DFT results

Formula  Symmetry  System  Method  Remark  Result  experiment
C₈Hf₁₅N₈Zr  No. 1  -  r²SCAN  -  magnetic moment 0.00 μB/atom  -
Pd4Au3Pb  Fmmm  -  r²SCAN  -  density ρ 15.04 g cm⁻³; energy relative to competing phases 9 meV per atom; cohesion energy 3.88 eV per atom; density of states at the Fermi level 0.31 per eV per atom  -
Ni3TeO6  R3  -  r²SCAN  -  bulk elastic modulus 186 GPa  -
MoO₄Zn (010) surface  No. 13  -  the study of adsorption in HSE06+D4 (starting from r²SCAN's structures)  -  ΔE_ads(CO) at the HSE06-D4 level -0.35 eV  -
Bi₂Br₃I₆K₃  No. 164  -  r²SCAN+rVV10  -  volume 43.2 Å^3/atom  -
AsCdGeSb  No. 9  -  the study of doping limits (r²SCAN+rVV10, against HSE06's band edges)  -  n-type pinning energy below the CBM -0.38 eV; p-type dopability limit above the valence band edge -0.36 eV; minimum of the electron and hole doping limits -0.38 eV  -
Al₂Au₂SeTe₃  No. 5  -  HSE  -  computed band gap 1.14 eV  -
Al₂BaCu₃  No. 65  -  r²SCAN  -  bulk elastic modulus 68 GPa  -
Zn8CrTi7N16  P1  -  r²SCAN  the magnetic order is undecided  magnetic moment 0.06 μB/atom  -
RhHg7As16  P1  -  r²SCAN+rVV10  -  bulk elastic modulus 34 GPa  -
AsBiSe  No. 62  -  HSE06 with spin-orbit coupling  -  computed band gap 0.06 eV  -
LaNi₂O₆Sb  No. 2  -  r²SCAN+U+rVV10  -  bulk elastic modulus 138 GPa  -
AlKP₂Rb₂  No. 72  -  HSE  -  computed min. direct gap 1.64 eV; computed SOC-corrected band gap 1.64 eV  -
Cu₄S₄Ti  No. 121  -  r²SCAN  -  heat of formation -0.73 eV per atom  -
Ca₃Ga₂Pt₂ (210) surface  No. 57  -  r²SCAN  -  E_vac − E_F 2.99 eV  -
HgMgS₄Zn₂  No. 82  -  HSE  -  magnetic moment 0.00 μB/atom  -
Hg₅Te₈Tl₂  No. 119  -  r²SCAN+rVV10  -  bulk elastic modulus 33 GPa  -
Mg₁₁Mn₂O₁₃  No. 71  -  HSE  -  computed min. direct gap 4.30 eV; density ρ 3.92 g cm⁻³; energy relative to competing phases 16 meV per atom  -
hexagonal NbSi₂ (112̄2) surface  -  -  r²SCAN  -  E_vac − E_F 4.48 eV  NbSi2 (P6222): work function = 4.2 eV
Cu₂O₇Sr₄  No. 12  -  r²SCAN+U  -  shear modulus 51 GPa; Young modulus 132 GPa  -
Ge₂IrLa₃  No. 62  -  r²SCAN  -  density ρ 7.80 g cm⁻³; energy relative to competing phases -9 meV per atom; cohesion energy 5.39 eV per atom; density of states at the Fermi level 0.20 per eV per atom  -
L12 NbZn3  Pm-3m  (110) surface  GGA-PBEsol  -  E_vac − E_F 4.19 eV  -
MgHf3N4  Pm-3m  -  r²SCAN  -  surface energy of the most stable facet and termination in the N-rich limit 1.51 J/m2; electron work function for the energetically most favorable surface orientation and termination in the nitrogen-rich limit 2.18 eV  -
LuMn2Ge2  I4/mmm  -  r²SCAN  -  volume 17.5 Å^3/atom  -